{"formula": "baddeleyite-type HfO2", "case": "Lu-W pair (Lu_Hf–W_Hf), charge -1, spin 1, about C1 symmetry, nucleus: Hf with 7 O at 2.04 to 2.24 Å, 3.41 Å from the atom with the most spin", "xc": "DD-PBE0 on HSE06 geometries", "net spin on the atom (in its Voronoi cell) [electrons]": 0.006}